| Crystal | Symmetry | Case | Method | Remark | Result |
|---|---|---|---|---|---|
| hexagonal lanthanum oxide | - | F-vacancy pair (FO–VO), charge -3, spin 1, on the O site with 6 La at a mean 2.73 Å and the O site with 4 La at a mean 2.39 Å, about C1 symmetry, nucleus: F with 6 La at 2.64 to 2.95 Å and 1 O at 2.98 Å, part of the defect, 2.91 Å from the atom with the most spin | PBEsol on HSE06 geometries | the ground state is unsure | site spin magnetisation (Voronoi-cell integration) 0.058 electrons |
| clean β-Si₃N₄(101̄0) surface | - | surface Si atom (bonded to 3 N, and to C of the adsorbate; 0.5 Å above the adsorbate-free surface's top heavy atom; one of 2 alike) beside reacted GaMe3 (split into CH3Ga (on N) and 2 × CH3 (on Si)), surface concentration Γ = 0.76 nm⁻² | PBEsol ΔSCF on r2SCAN+rVV10 geometries | its lab check passed, but had no case like this; other products may be lower | E_B(Si 2p3/2) (adsorbate-free surface E_vac = 0, calibrated to one experimental line) 107.39 eV; silicon 2p3/2 core-electron binding energy shift (ΔCEBE) from the same level in the substrate 0.12 eV |
| 2H-aluminum nitride | - | Ru substitutional on Al (RuAl), charge -1, spin 1, about C3v symmetry, nucleus: Al with 4 N at 1.86 to 1.93 Å, 3.21 Å from the atom with the most spin, mean of 3 alike | HSE | the ground state is unsure; the isotropic part lacks core polarization | isotropic hyperfine parameter a for ²⁷Al 4.80 MHz; b(²⁷Al) = (A_∥ − A_iso)/2 0.53 MHz |
| (2×1) phase of H-covered Ge(001) | - | reaction SiH4(g) + H* → SiH3* + H2(g) (exchange with a surface group; the molecule's Si atom gives one of its own H atoms to the leaving group, and takes the surface's) at a surface Sn atom next to Ge, periodic surface cell, 2.56 nm² | RPBE//r2SCAN+rVV10 | not checked against measurements | adsorption energy prior to reaction, negative for binding 0.15 eV; E(separated products) − E(separated reactants) -0.22 eV; reaction energy excluding product desorption (separated reactants to adsorbed products) -0.17 eV; energy of desorption of the gaseous product -0.05 eV |
| the reaction SiH4* + I* → SiH3* + HI* on Si-terminated tetragonal MoSi2(112) precovered with 5.6 I per nm² | - | 1.24 nm² cell | harmonic transition-state theory on r2SCAN+rVV10//rev-vdW-DF2 | the same calculation in rev-vdW-DF2 missed its lab check on clean surfaces' barriers; the surface itself rearranges; the layer rearranges into a higher form than its reference, and a lower one may exist; the search may have missed a lower arrangement of the layer | log10 of the forward rate constant in site⁻¹ s⁻¹ at 200 °C and unit coverages -3.7; log10 of the forward rate constant in site⁻¹ s⁻¹ at 300 °C and unit coverages -0.9; log10 of the forward rate constant in site⁻¹ s⁻¹ at 400 °C and unit coverages 1.0 |
| missing Si atom close to the Si₃N₄/Si(001) heterointerface | - | depth 1.2 Å in Si (interface 1), 2 N + 2 Si coordination | HISS | one site in one model; the defect moves or rebonds away from this site; includes a wider rearrangement of the stack; its rebonding leaves an atom further out short of a bond; the same calculation in HSE06 missed its lab check | U_eff (q = -1) 0.74 eV |
| amorphous Ga-Zn oxide (Ga:Zn = 2:1) | - | O atom (neighbours Ga at 1.90 Å (which has 4 O), Ga at 1.93 Å (5 O), Zn at 2.05 Å (6 O), Zn at 2.12 Å (4 O)), defect-free, quenched sample 1, 1 eV broadening, energy scale calibrated to ZnO's measured peak | r2SCAN with half a core hole | not checked against measurements; a learned potential made the glass | O K-edge XAS peak cross-section (1st of 2 peaks) 1.12 Mb; O K-edge XAS peak cross-section (peak 2 of 2) 1.20 Mb |
| hexagonal gallium nitride | - | As-N pair (As_N–Nᵢ), μ_tot(q = 0) = 1 μB, μ_tot(q = -1) = 0 μB | r²SCAN | the pair isn't bound at some charges; such values missed their lab check | structural relaxation energy of the q = 0 state from the atomic positions of the q = -1 state 0.56 eV; Huang–Rhys factor S for relaxation in charge state 0 from the geometry of charge state -1 19; effective phonon energy at charge 0, 0/-1 configuration coordinate 24 meV; structural relaxation energy of the q = -1 state from the atomic positions of the q = 0 state 0.49 eV; Huang–Rhys factor S for relaxation in charge state -1 from the geometry of charge state 0 16; effective phonon energy at charge -1, 0/-1 configuration coordinate 23 meV |
| monoclinic hafnium oxide | - | Sc-Ta pair (ScHf–TaHf), minimum-energy configuration at every charge state | DD-r2SCAN | the supercell may bias an open shell's anisotropy; not checked against measurements | biaxial strain coefficient of the formation energy ((001) plane, tensile strain positive) in charge state -1, Fermi energy at the valence-band maximum 11 meV/%; strain derivative of the defect formation energy under uniaxial tension along [100], charge state -1, Fermi level at the VBM -45 meV/% |
| pseudomorphic Al₀.₂₅Ga₀.₇₅N/GaN(0001) | - | Al atom (bonded to 4 N at 1.84 to 2.21 Å; 2.7 Å from the defect's centre; 0.8 Å into the Al0.25Ga0.75N from the interface at the Ga face (0001) of GaN) at an N vacancy (charge +3; 3.5 Å into the Al0.25Ga0.75N from the interface at the Ga face (0001) of GaN) in a stack | r2SCAN ΔSCF on HSE06 geometries | atoms' shifts narrowly missed their lab check; one small model of the interface; the alloy is an ordered stand-in; the frozen core made Al's shifts 12% off in test molecules | Al 2p binding energy shift referenced to the average in the interior of defect-free Al₀.₂₅Ga₀.₇₅N 1.54 eV |
| parallel-plate capacitor of wurtzite-type Al₀.₆₇Sc₀.₃₃N(0001) with both W(110) plates grounded | - | 8 cation planes thick, ordered alloy with zigzag chains of the rarer cation, bcc W strained to fit the film, abrupt single-domain model, with 2/3 N added for each outermost cation at its top interface, polarized toward the top interface, at the interface that the polarization points away from | r2SCAN+rVV10 | not checked against measurements | area-normalised count of contacts from film nitrogen to electrode tungsten 18.1 per nm²; shortest N(film)–W(electrode) distance 2.05 Å; avg. contact length, film N to electrode W 2.30 Å; area-normalised count of contacts from film aluminum to electrode tungsten 18.1 per nm²; shortest Al(film)–W(electrode) distance 2.69 Å; avg. contact length, film Al to electrode W 3.05 Å |
| gallium zinc oxide (amorphous, 1 Ga per 1 Zn) | - | O atom (neighbours Ga at 1.88 Å (which has 4 O), Ga at 1.89 Å (4 O), Zn at 1.92 Å (4 O)), quenched, defect-free, sample ID 6 | LAK ΔSCF on r2SCAN geometries | not checked against measurements; a learned potential made the glass | oxygen 1s core-level binding energy minus its mean value in the film without defects 0.19 eV |
| clean Si(100)-p(2×2) with buckled dimers | - | C atom (bonded to N and 3 C) of intact adsorbed Ta(NtBu)(NEt2)3, surface concentration Γ = 0.42 nm⁻² | HSE06 ΔSCF on r2SCAN+rVV10 geometries | not checked against measurements; at best metastable, as a reacted form is lower | core-level C 1s binding-energy shift (relative to C bonded to N and 3 C in gaseous Ta(NtBu)(NEt2)3) 0.45 eV |
| alpha-Al2O3 | R-3c | F on O's site next to Ga on Al's site, in its lowest form at each charge | HSE | not checked against measurements | trace of the relaxation volume tensor for q = -1, E_F at the VBM 14.4 Å3; relaxation volume for q = -1, E_F at the CBM 6.1 Å3; biaxial strain coefficient of the formation energy ((001) plane, tensile strain positive) in charge state -1, Fermi energy at the valence-band maximum -507 meV/%; strain derivative of the defect formation energy for uniaxial stress along [100] (tensile strain positive), charge state -1, E_F at the VBM, minimum over defect orientations -192 meV/%; strain coefficient of the formation energy (tension positive) for uniaxial loading along [100] with free lateral relaxation, most positive over orientations, charge -1, Fermi level at E_V -169 meV/% |
| surface reaction N₂(ad) → 2 N(ad) on Ir(211) with coadsorbed NH (9.1 nm⁻²) | - | cell cross-section 1.09 nm^2 | rev-vdW-DF2 | the barrier may be too high, as the path starts above the reactants' lowest state | d(N–N) at the saddle point for the bond being cleaved 2.10 Å; rigid-slab imaginary frequency at the first-order saddle point, given as a positive number 100 1/cm; net Bader charge on the adsorbate in the activated complex -1.26 e; ΔE_ZPE‡ for the forward reaction -0.05 eV |
| (101) surface of α-cristobalite SiO₂ with 4.9 Q³ silanols/nm² | - | band of the umbrella of CH3 bonded to O (one mode per cell) at the reacting site after the step O-H* + SiMe3(OMe) → O-SiMe2(OMe)* + CH4, supercell cross-section 1.6 nm² | rev-vdW-DF2 | such values missed their lab check in r2SCAN+rVV10; the product may have lower forms | harmonic vibrational frequency 1430 1/cm |